Simulation summary

According to BEEF-vdW, SrZnC2O6 (space group R-3) has an incompressibility of 80 GPa.
At the GGA-PBEsol level, Rb4BeP2 (space group R-3m) shows an incompressibility of 17 GPa.
According to PET-OMAD-S (machine-learned potential), HfSi2C3 (space group Pmm2) has an incompressibility of 182 GPa.
At the DFT-LDA level, SrCd2F6 (space group P-31m) shows an incompressibility of 66 GPa.
According to MACE-MPA-0 (machine-learned potential), LaMn2Ga2 (space group I4/mmm) (remark: not the ground state) has an incompressibility of 67 GPa.
According to GGA-PBEsol, Au3TaS3Te (space group R3m) has an incompressibility of 38 GPa.
According to HSE, Sr₃Au₂Mg₂P₄ (strontium gold magnesium phosphide) (space group P-3m1, no. 164) has an incompressibility of 65 GPa.
At the GGA-PBEsol level, ZrAu (space group P4/nmm) shows an incompressibility of 144 GPa.